r2SCAN+rVV10 predicts that Na2BaSe2 (No. 164) has a total magnetic moment per atom of 0.00 μB/atom.
r2SCAN+rVV10 gives KTlRuCl4 (No. 107) a total magnetic moment per atom of 0.00 μB/atom.
r2SCAN+rVV10 predicts that BaCl2 (P-62m) has a total magnetic moment per atom of 0.00 μB/atom.
r2SCAN+rVV10 predicts that Ca4La2CTe5 (P-3m1) has a total magnetic moment per atom of 0.00 μB/atom.
r2SCAN+rVV10 predicts that TaTl3Po4 (I-43m) has a total magnetic moment per atom of 0.00 μB/atom.
GGA-PBE predicts that BaCa3Se4 (No. 194) has a total magnetic moment per atom of 0.00 μB/atom.
r2SCAN+rVV10 gives CsK2P (No. 186) a total magnetic moment per atom of 0.00 μB/atom.
r²SCAN gives Ba2Pd12In5 (R-3m) a total magnetic moment per atom of 0.00 μB/atom.
r²SCAN gives Hf3Zr3N (P31m) a total magnetic moment per atom of 0.00 μB/atom.
GGA-PBE gives Sr2AuSb (No. 225) a total magnetic moment per atom of 0.00 μB/atom.
r²SCAN gives Na(NH3)NH2 (No. 9) a total magnetic moment per atom of 0.00 μB/atom.
r2SCAN+rVV10 gives BaAs3 (No. 12) a total magnetic moment per atom of 0.00 μB/atom.
r²SCAN gives Ca2Pt2Zn (No. 43) a total magnetic moment per atom of 0.00 μB/atom.
r²SCAN gives KTlI2 (No. 12) a total magnetic moment per atom of 0.00 μB/atom.
r²SCAN predicts that ScBC2N2 (No. 166) has a total magnetic moment per atom of 0.00 μB/atom.
HSE predicts that Ni2Mn3O8 (No. 12) has a total magnetic moment per atom of 0.38 μB/atom.
r2SCAN+rVV10 predicts that Cs2PdI4 (No. 123) has a total magnetic moment per atom of 0.00 μB/atom.
r²SCAN predicts that YMg2Rh4Bi (No. 123) has a total magnetic moment per atom of 0.00 μB/atom.
r²SCAN gives Y4RhGa12 (No. 229) a total magnetic moment per atom of 0.00 μB/atom.
r²SCAN gives Hf2N2Te (I4/mmm) a total magnetic moment per atom of 0.00 μB/atom.
r²SCAN gives strontium gadolinium tantalate (Sr2GdTaO6) (No. 87) (remark: the magnetic order is undecided) a total magnetic moment per atom of 0.70 μB/atom.
r²SCAN gives MoSeO5 (No. 8) a total magnetic moment per atom of 0.00 μB/atom.
Experimentally, CuCr2S4 (spinel, Fd-3m) has a saturation moment per atom of 0.654 μB (4 K). GGA-PBE gives CuCr2S4 (Cmmm) a total magnetic moment per atom of 0.00 μB/atom.
r²SCAN gives Mn(NH2)2 (No. 12) a total magnetic moment per atom of 0.00 μB/atom.